Crystal	Space group	System	Functional	Remark	Result
initially bare NiSi(010), in the setting Pnma, whose b is the shortest axis, after adsorbing 14.2 Br per nm²	-	reaction Br(g) → Br(surface), 1.13 nm² cell	RPBE//r²SCAN+rVV10	not checked against measurements; a rebuilt layer, which a real surface needn't reach; the starting surface has a lower form	avg. reaction energy, zero to current coverage -1.97 eV
gas-phase reaction Ni(EtCp)2 + H2 → Ni(EtCp)H + EtCpH	-	-	r²SCAN-D4//PBE0-D3(BJ)	not checked against measurements	reaction enthalpy ΔH_r at T = 298 K 163.4 kJ mol⁻¹
amorphous oxide with a metal composition of In:Ga:Zn = 2:1:1	-	O atom (neighbours Zn at 2.01 Å (which has 4 O), In at 2.17 Å (5 O), In at 2.19 Å (5 O), In at 2.42 Å (5 O); 2.49 Å from the defect) at an O vacancy holding two H (charge 0; as two H on metals; the missing O was bonded to 2 In and 2 Zn; nearest metals Zn at 2.0 Å, In at 2.1 Å, In at 2.2 Å, Zn at 2.5 Å and Zn at 3.4 Å)	LAK on r²SCAN geometries	such values missed their lab check; a learned potential made the glass	¹⁷O C_Q 2.36 MHz; quadrupolar asymmetry parameter η_Q 0.86
reaction chain-C6* → 2 CCC* on Al/Ir-terminated IrAl(110)	-	chain-C6: a chain of bare carbon atoms	r²SCAN+rVV10//rev-vdW-DF2	not checked against measurements	Δ_rE for separately adsorbed species 0.67 eV
bare Ru(0001) surface	-	reaction [C4H10O3P]H* + Hf(MeCp)2Me(OMe) → [C4H10O3P]Hf(MeCp)2(OMe)* + CH4 (Hf(MeCp)2Me(OMe) = methoxo(methyl)bis(methylcyclopentadienyl)hafnium) at a full inhibitor layer of butylphosphonic acid (bound by BuPO3H2 → PC4H10O3* + ½ H2; 5.7 per nm²), in-plane cell area 1.57 nm²	rev-vdW-DF2//r²SCAN+rVV10	not checked against measurements; from a constrained structure, not a true saddle; its electronic state is in doubt; the reference layer relaxed to a lower form	transition-state energy referenced to the reactants at infinite separation 6.39 eV; barrier height measured from the adsorbed state 6.98 eV
gas-phase silylation Pt(acac)2 + SiH4 → Pt(SiH3)(acac) + Hacac	-	Hacac: acetylacetone (enol), acac: acetylacetonate	ωB97M-V//ωB97X-D3(BJ)	not checked against measurements; a species has a lower, rearranged form	enthalpy change of the reaction at 298 K 97.8 kJ mol⁻¹; ΔG of reaction at 100 °C and 1 bar 66.2 kJ mol⁻¹; ΔG of reaction at 200 °C and 1 bar 57.3 kJ mol⁻¹; ΔG of reaction at 300 °C and 1 bar 48.2 kJ mol⁻¹; ΔG of reaction at 400 °C and 1 bar 39.1 kJ mol⁻¹
gas-phase dissociative ionization e⁻ + BMe3(NCMe) → BMe3 + MeCN⁺ + 2 e⁻	-	NCMe: acetonitrile	PBE0-D3(BJ)//ωB97X-D3(BJ)	not checked against measurements	0 K thermochemical threshold energy 11.99 eV
amorphous indium-zinc oxide (1:3 In:Zn)	-	O atom (bonded to 3 In and 1 Zn; 2.63 Å from the defect) at an O vacancy holding two H (charge +2; as one H on metal and a hydroxyl; the missing O was bonded to 1 In and 3 Zn; nearest metals Zn at 2.0 Å, Zn at 2.3 Å, Zn at 2.4 Å, In at 2.4 Å and Zn at 3.2 Å)	HSE06 on r²SCAN geometries	such values missed their lab check; a learned potential made the glass; the sign means little, as η is near 1	¹⁷O C_Q 3.32 MHz
calcium-doped HfO2 in the polar Pca2_1 phase, Ca on 6.25% of cation sites with compensating V_O on 3.12% of O sites	-	zero stress, single Hf30Ca2O62 SQS cell, homogeneous polarization switching with polar and spacer layers interchanged	PBEsol	not checked against measurements	ΔE_sw (switching barrier) 63.9 meV per formula unit; energy of the polarization-reversed state with respect to the starting state, for a fixed dopant arrangement 44.6 meV per formula unit; spontaneous polarization P_s (half the switched charge along c) 47.0 μC/cm²
O-site N dopant in amorphous InGaZnO (In/Ga/Zn = 5/1/6)	-	Fermi energy at the conduction band edge, ½N2 and ½O2 reference states, O site formerly bound to Ga (1.82 Å), Zn (1.85 Å), In (2.06 Å)	r²SCAN	a learned potential made the glass; not checked against measurements, and a related check on crystals missed; a single hole may be bound too weakly; one site in one model	E^f (q = 0) 4.37 eV
an isolated pair of neutral Cu and Ta atoms	-	lowest electronic state found, classical scattering by the repulsive part of the potential, Ta striking Cu at rest, by laboratory energy	scalar-relativistic r²SCAN	not checked against measurements	elastic stopping cross section at 385 eV 608 eV Å²; elastic stopping cross section at 1154 eV 1190 eV Å²; elastic stopping cross section at 3848 eV 2330 eV Å²; elastic stopping cross section at 11543 eV 3940 eV Å²
amorphous In-Ga-Zn oxide (In:Ga:Zn = 3:1:1)	-	Ga atom (bonded to 4 O; 3.76 Å from the defect) at interstitial H (charge -1; as a hydroxyl; nearest metals Ga at 2.4 Å, Zn at 2.7 Å, Ga at 2.8 Å, Zn at 2.8 Å and Zn at 3.0 Å)	HSE06 on r²SCAN geometries	such values missed their lab check; a learned potential made the glass; it may ionize in a larger cell; metals trap two of the electrons, and in HSE06 such forms are almost never as stable as charge +1; includes a lasting rearrangement of the glass	quadrupole interaction constant C_Q of the ⁷¹Ga nucleus 20.7 MHz
O vacancy occupied by two H in amorphous Ga-Zn oxide with Ga:Zn = 1:5	-	-	HSE06 (relaxed in HSE06)	a learned potential made the glass; not checked against measurements	site-to-site variation (standard deviation) of the reaction energy per H, vacancy (q = 0) filled from H2 gas to give the filled vacancy (q = 0), Fermi level at CBM 0.30 eV; site-to-site variation (standard deviation) of the reaction energy per H, vacancy (q = +2) filled from H2 gas to give the filled vacancy (q = 0), Fermi level at CBM 0.39 eV
the gas-phase reaction InH2(OEt) → InH3 + MeCHO	-	-	CCSD(T)//PBE0-D3(BJ)	not checked against measurements	enthalpy of activation at 298 K (one step) 109.8 kJ mol⁻¹
Kr + Zr system (two neutral atoms in free space)	-	lowest electronic state found, relative to the separated-atom limit	scalar-relativistic r²SCAN	not checked against measurements; r2SCAN's free Zr atom has a configuration that isn't the lowest in CCSD(T)	interaction energy at a separation of 1 Å 196.1 eV; interaction energy at a separation of 1.1 Å 133.1 eV; interaction energy at a separation of 1.2 Å 91.40 eV; interaction energy at a separation of 1.3 Å 62.35 eV; interaction energy at a separation of 1.4 Å 42.92 eV; interaction energy at a separation of 1.5 Å 29.77 eV
Zn-doped GaN (P63mc, 6.25% of Ga sites substituted, 2.7×10²¹ cm⁻³)	-	regularly spaced neutral dopants, constrained to the pristine r2SCAN cell, no SO coupling	TASK on r²SCAN geometries	the same calculation in HSE06 missed its lab check	m*_opt along c (rigid-band model of the undoped host at the same hole density) 1.37 mₑ; optical effective mass in the plane normal to c of the pure host with the Fermi level rigidly shifted to give the same hole density 1.39 mₑ
gaseous ZrCl3(NHMe)	-	name: trichloro(methylamido)zirconium	binary-encounter-Bethe (BEB) theory on Hartree-Fock orbitals with an ωB97M-V threshold	not checked against measurements; Hartree-Fock's electronic state may differ from DFT's	total electron impact ionisation cross-section at 70 eV 17.5 Å²; total electron impact ionisation cross-section at 100 eV 17.0 Å²; total electron impact ionisation cross-section at 200 eV 13.5 Å²; total electron impact ionisation cross-section at 500 eV 7.86 Å²; total electron impact ionisation cross-section at 1000 eV 4.75 Å²
clean monoclinic HfO2(-111) surface	-	F atom (bonded to C, and to Hf of the surface) of intact adsorbed CF4, adsorption density 0.76 nm⁻²	HSE06 ΔSCF on r²SCAN+rVV10 geometries	its lab check passed, but had no case like this	F 1s BE (vs. E_vac of the adsorbate-free surface, one-point calibration to experiment) 694.88 eV
an isolated pair of neutral Nb and Sn atoms	-	lowest electronic state found, relative to the separate atoms	scalar-relativistic LDA	not checked against measurements	interaction energy at a separation of 0.35 Å 8142.1 eV; interaction energy at a separation of 0.4 Å 5582.7 eV; interaction energy at a separation of 0.45 Å 3978.6 eV; interaction energy at a separation of 0.5 Å 2942.7 eV; interaction energy at a separation of 0.6 Å 1694.6 eV; interaction energy at a separation of 0.7 Å 994.3 eV
polar orthorhombic (Pca21) HfO2 with Ba on 3.12% of the cation sites and compensating vacancies on 1.56% of the O sites	-	(111) film at +1% biaxial strain, one quasi-random Hf31BaO63 cell, single domain, axis 1 the long one and 3 along the polarization as counted from fluorite	r²SCAN	not checked against measurements	C44 90 GPa; C55 76 GPa; C66 114 GPa
InGaZnO4 quenched into the amorphous state at 3 K ps⁻¹	-	O atom (neighbours Zn at 2.03 Å (which has 4 O), In at 2.14 Å (5 O), In at 2.16 Å (5 O), In at 2.20 Å (6 O)), defect-free, melt-quenched sample 2	HSE06 ΔSCF on r²SCAN geometries	not checked against measurements; a learned potential made the glass	ΔE_B(O 1s) with respect to the pristine-film O average 0.55 eV
a vacancy of S beside a vacancy of S across the layer in free-standing monolayer 1T-HfS2	-	-	r²SCAN+rVV10	a shallow level, mostly set by the cell's size; depends on the cell's size; such values missed their lab check	double donor level (2+/+) above E_v 1.06 eV; double donor level (2+/+) below E_c 0.57 eV; (+2/+1) charge transition level relative to the vacuum level -5.65 eV; donor level (+/0) above E_v 1.40 eV; donor level (+/0) below E_c 0.23 eV; (+1/0) charge transition level relative to the vacuum level -5.31 eV
single Ir adatom on clean ZrN(100)	-	adsorbed without reacting with the surface	r²SCAN+rVV10	this method missed its lab check	−E_ads, relative to the free atom (positive for stable adsorption) 5.75 eV
amorphous SiO2 with 4.1 Si-CH3 groups/nm²	-	surface C atom (bonded to 3 H, and to C of the adsorbate; 2.2 Å above the adsorbate-free surface's top heavy atom) beside reacted hexafluorobutadiene (split into C5H3F5 (with CH3 from the slab, with no bond to the surface) and F (on Si)), adsorption density 0.69 nm⁻²	HSE06 ΔSCF on r²SCAN+rVV10 geometries	its lab check passed, but had no case like this; one small patch, and a learned potential made the glass; other products may be lower	C 1s BE (vs. E_vac of the adsorbate-free surface, one-point calibration to experiment) 290.87 eV
amorphous oxide with a metal composition of In:Ga:Zn = 1:4:1	-	Ga atom (bonded to 4 O at 1.82 to 1.90 Å), defect-free, melt-quenched sample 2	r²SCAN	such values missed their lab check; a learned potential made the glass	quadrupole interaction constant C_Q of the ⁷¹Ga nucleus 15.5 MHz; quadrupolar asymmetry parameter η_Q 0.72
Cl on O's site in amorphous In-Ga-Zn oxide (In:Ga:Zn = 1:3:2)	-	at an O site originally bonded to Ga at 1.85 Å, In at 2.09 Å, In at 2.09 Å	HISS	a learned potential made the glass; not checked against measurements; one site in one model	transition level (+/-) below E_c -0.11 eV
OsSi	Pm-3m	chemical (antisite) disorder, S_LRO = 0.75, versus 1 for the ordered crystal and 0 for random site occupancy	PBEsol	run without spin, though such a defect may be magnetic; the lattice partly rebuilt itself on relaxing	N(E_F) 0.26 states/(eV atom); total energy per atom referenced to the perfect lattice 0.224 eV/atom
the aqueous half-reaction [VOCl2(H2O)3] + H⁺ + e⁻ ⇌ [VCl2(OH)(H2O)3]	-	-	PBE0-D3(BJ)/SMD//B3LYP-D4 with 12 explicit outer waters	the method's mean absolute error on like measurements is 0.19 V	standard-state reduction potential referenced to SHE 0.50 V
Al on the Ti sublattice at the (113) twin in C54 TiSi2	-	solute coverage 1.4 nm⁻², axes a < b < c	r²SCAN + Landauer transport	this method missed its lab check on pure metals' clean boundaries; may not be converged	solute-induced increase in specific grain boundary resistance 0.24 fΩ m²; RA 1.92 fΩ m²; average electron reflection coefficient 53.5 %; areal Landauer conductance 0.2793 ×10¹⁵ S/m²
process H2O2 + GeH(OH)(GeH3)2 → H2O + GeH(OOH)(GeH3)2 in the aqueous phase	-	un-ionized molecules at 1 M in pure water, without explicit solvation	DLPNO-CCSD(T)/CBS//B3LYP-D4 plus ωB97M-V/SMD solvation	checked against only a few measurements	reaction free energy at 25 °C 1.9 kJ mol⁻¹
amorphous oxide with a metal composition of In:Ga:Zn = 2:1:3	-	O atom (bonded to 1 Ga and 3 Zn at 1.97 to 2.06 Å), defect-free, melt-quenched sample 2	r²SCAN	such values missed their lab check; a learned potential made the glass	¹⁷O C_Q 3.56 MHz; quadrupolar asymmetry parameter η_Q 0.26
O⁺ fragment ion production via e⁻ + SnOF2 → SnF2 + O⁺ + 2e⁻ in the gas phase	-	-	ωB97M-V//ωB97X-D3(BJ)	not checked against measurements	0 K thermochemical threshold energy 15.59 eV